DFT-r2SCAN gives Ag2GaAl2 (space group R-3m) an interband imaginary permittivity ε″ at 3 eV of 11 and an interband imaginary permittivity ε″ at 5 eV of 2.4. DFT-r2SCAN gives Ba1 In9 Sr2 (space group R-3m) an interband imaginary permittivity ε″ at 0.5 eV of 132, an interband imaginary permittivity ε″ at 0.75 eV of 79, an interband imaginary permittivity ε″ at 1 eV of 53, an interband imaginary permittivity ε″ at 1.25 eV of 39, an interband imaginary permittivity ε″ at 1.5 eV of 28 and an interband imaginary permittivity ε″ at 2 eV of 19. DFT-r2SCAN gives YTaGa (space group P4/nmm) an interband imaginary permittivity ε″ at 3 eV of 13 and an interband imaginary permittivity ε″ at 5 eV of 7.0. DFT-r2SCAN gives Cu1 Mg3 Pt4 (space group P4/mmm) an interband imaginary permittivity ε″ at 0.5 eV of 98, an interband imaginary permittivity ε″ at 0.75 eV of 37, an interband imaginary permittivity ε″ at 1 eV of 19, an interband imaginary permittivity ε″ at 1.25 eV of 15, an interband imaginary permittivity ε″ at 1.5 eV of 15 and an interband imaginary permittivity ε″ at 2 eV of 17. DFT-r2SCAN gives Ag5 Au1 Ga2 (space group Immm) an interband imaginary permittivity ε″ at 3 eV of 7.4 and an interband imaginary permittivity ε″ at 5 eV of 4.0. DFT-r2SCAN predicts that La2In8Sn (space group P4/mmm) has an interband imaginary permittivity ε″ at 3 eV of 10 and an interband imaginary permittivity ε″ at 5 eV of 5.2. DFT-r2SCAN predicts that Mg2CuAu3 (space group Cmmm) has an interband imaginary permittivity ε″ at 3 eV of 5.7 and an interband imaginary permittivity ε″ at 5 eV of 3.2. DFT-r2SCAN predicts that Ag4 Al6 Sr1 (space group P-6m2) has an interband imaginary permittivity ε″ at 3 eV of 15 and an interband imaginary permittivity ε″ at 5 eV of 3.2. DFT-r2SCAN predicts that Ag1 Mg2 Rh2 Zn5 (space group P4/mbm) has an interband imaginary permittivity ε″ at 3 eV of 12 and an interband imaginary permittivity ε″ at 5 eV of 4.7. r2SCAN+rVV10 predicts that Na6TlSb4 (space group C2/c) has an interband imaginary permittivity ε″ at 3 eV of 9.8 and an interband imaginary permittivity ε″ at 5 eV of 6.3. DFT-r2SCAN gives Ca2RhIrN2 (space group Pmmm) an interband imaginary permittivity ε″ at 3 eV of 11 and an interband imaginary permittivity ε″ at 5 eV of 3.9. DFT-r2SCAN predicts that Ge1 Ni6 Sn1 (space group P-6m2) has an interband imaginary permittivity ε″ at 3 eV of 7.8 and an interband imaginary permittivity ε″ at 5 eV of 11. DFT-r2SCAN gives Zr2TaB6 (space group P6/mmm) an interband imaginary permittivity ε″ at 3 eV of 14 and an interband imaginary permittivity ε″ at 5 eV of 8.8. DFT-r2SCAN gives Mg5 Sc1 (space group C2/m) an interband imaginary permittivity ε″ at 0.5 eV of 88, an interband imaginary permittivity ε″ at 0.75 eV of 70, an interband imaginary permittivity ε″ at 1 eV of 57, an interband imaginary permittivity ε″ at 1.25 eV of 46, an interband imaginary permittivity ε″ at 1.5 eV of 31 and an interband imaginary permittivity ε″ at 2 eV of 21. DFT-r2SCAN gives LaNiIr (space group P-6m2) an interband imaginary permittivity ε″ at 3 eV of 19 and an interband imaginary permittivity ε″ at 5 eV of 8.0. DFT-r2SCAN gives As23 Cu44 Sr7 (space group Fm-3m) an interband imaginary permittivity ε″ at 3 eV of 17 and an interband imaginary permittivity ε″ at 5 eV of 7.7.